DFT results

monoclinic ordered K0.5Na0.5NbO3 in Pm, N substituting for O (site 1 of 6), 1 out of 24 by HSE06 → calculated largest energy gap near the Fermi level 2.038 eV, calculated energy of the lowest unoccupied state relative to the highest occupied state 2.038 eV, total magnetization of the cell 1 Bohr magnetons, largest local spin magnetic moment μ_spin 0.682 Bohr magnetons
tetragonal Cd2PoS in I-42d by r2SCAN → lattice parameter a 6.319 Å, c lattice constant 12.51 Å, mass density 6.196 g/cm^3, average nearest-neighbor distance 2.653 Å, average distance from S to its 4 nearest neighbors 2.568 Å